First-principles data

CuCsF₃ (P4/mbm, #127) | PBEsol+D3 | mean density of states in a window of roughly ±0.2 eV centred on EF 0.222 states/eV per atom | spin polarization around the Fermi energy 1.35 % | max. atomic spin moment ms 0.074 μB
AgAuPdLa (R3m, #160), (112̄0) face, 11.5 Å film | LDA | mean density of states in a window of roughly ±0.2 eV centred on EF 0.448 states/eV per atom
SnGaIrCa (Cmc2₁, #36) | r2SCAN | mean density of states in a window of roughly ±0.2 eV centred on EF 0.444 states/eV per atom
Mg2HfZn3 (P4/mmm) | PBEsol | mean density of states in a window of roughly ±0.2 eV centred on EF 0.380 states/eV per atom | Hill shear modulus 44.68 GPa | Hill Young's modulus EH 111.3 GPa | elastic tensor component C11 111.2 GPa | elastic tensor component C12 59.60 GPa | elastic tensor component C13 55.43 GPa
Ni₂Pt₆Nb (C2/m, #12), (100) face, 11.0 Å film | PBEsol | mean density of states in a window of roughly ±0.2 eV centred on EF 0.925 states/eV per atom
Ni₂YLaGe₄ (Amm2, #38) | PBEsol | mean density of states in a window of roughly ±0.2 eV centred on EF 0.432 states/eV per atom | Hill shear modulus 53.37 GPa | Hill Young's modulus EH 137.5 GPa | Poisson's ratio (Voigt–Reuss–Hill average) 0.288 | polycrystalline P-wave velocity 4.946 km s⁻¹ | S-wave velocity of the polycrystalline material 2.700 km s⁻¹
FeVTa₂ (Fm3̄m, #225), (110) face, 4.3 Å film | HISS | mean density of states in a window of roughly ±0.2 eV centred on EF 0.520 states/eV per atom
CuGePSe (R3m, #160) | PBEsol | mean density of states in a window of roughly ±0.2 eV centred on EF 0.180 states/eV per atom | ⟨vF⟩ 4.160 10⁵ m/s
Mg2Ti4CN (P-3m1), (11-20) surface, 7.6 Å film | r2SCAN | mean density of states in a window of roughly ±0.2 eV centred on EF 0.812 states/eV per atom
In₃PtBa (P4/nmm, #129) | r2SCAN (remark: doubtful) | mean density of states in a window of roughly ±0.2 eV centred on EF 0.548 states/eV per atom
CePd2Si2 (I4/mmm), (100) surface, 4.1 Å film | PBEsol | mean density of states in a window of roughly ±0.2 eV centred on EF 2.197 states/eV per atom | spin polarization around the Fermi energy 60.01 %
InTi₂N MAX phase, (101̄0) face, 13.2 Å film | LDA | mean density of states in a window of roughly ±0.2 eV centred on EF 0.835 states/eV per atom